First-principles data

compound & space group & case & functional & remark & result & experiment \\
\hline
KRb3Br4F4 & Amm2 & - & SG4 & - & ε$_∞$ (isotropic average) 2.795; static refractive index n(0) averaged over directions 1.672 & - \\
BaHfP$_2$O$_8$ & P$\bar{3}$m1 & - & LDA+U & - & ε$_∞$ (isotropic average) 3.042; static refractive index n(0) averaged over directions 1.744; optical anisotropy Δn (n$_e$ − n$_o$) -0.002 & - \\
In$_2$TeS & Pmn2$_1$ & - & AK13 & - & ε$_∞$ (isotropic average) 10.62; static refractive index n(0) averaged over directions 3.259 & - \\
Y$_6$WO$_{12}$ & R$\bar{3}$ & - & r²SCAN+D3(BJ) & - & ε$_∞$ (isotropic average) 4.215; static refractive index n(0) averaged over directions 2.053; optical anisotropy Δn (n$_e$ − n$_o$) -0.052 & - \\
KRbAsOF5 & Imm2 & - & DFT (PBEsol) & - & ε$_∞$ (isotropic average) 2.117; static refractive index n(0) averaged over directions 1.455 & - \\
CdIn$_2$Se$_4$ (cadmium indium selenide) & P$\bar{4}$2m & - & DFT (PBEsol) & doubtful & ε$_∞$ (isotropic average) 8.023; static refractive index n(0) averaged over directions 2.833 & - \\
Ba$_5$SSe$_4$ & Immm & - & r²SCAN+D3(BJ) & - & ε$_∞$ (isotropic average) 4.682; static refractive index n(0) averaged over directions 2.164 & - \\
Sr$_4$Po$_3$S & Pm$\bar{3}$m & - & DFT (PBEsol) & - & ε$_∞$ (isotropic average) 6.622; static refractive index n(0) averaged over directions 2.573; optical anisotropy Δn (n$_e$ − n$_o$) 0.000 & - \\
RbSnInCl$_6$ & P312 & - & DFT (PBEsol) & - & ε$_∞$ (isotropic average) 3.061; static refractive index n(0) averaged over directions 1.750 & - \\
Cs$_3$AuI$_2$ & I4/mmm & lattice fixed to that of Rb$_3$AuI$_2$ & r²SCAN+D3(BJ) & - & ε$_∞$ (isotropic average) 3.293; static refractive index n(0) averaged over directions 1.815; optical anisotropy Δn (n$_e$ − n$_o$) -0.004 & - \\
BaTe (barium telluride) & Pm$\bar{3}$m & (001)-plane biaxial strain: -0.5% & DFT (PBEsol) & doubtful & ε$_∞$ (isotropic average) 9.419; static refractive index n(0) averaged over directions 3.069 & unstrained BaTe (Fm-3m): refractive index 2.52 (at 535 nm); unstrained BaTe (rock-salt, Fm-3m): electronic permittivity 5.66 \\
CdY$_4$Se$_7$ & Cm & - & DFT (PBEsol) & doubtful & ε$_∞$ (isotropic average) 9.261; static refractive index n(0) averaged over directions 3.043 & - \\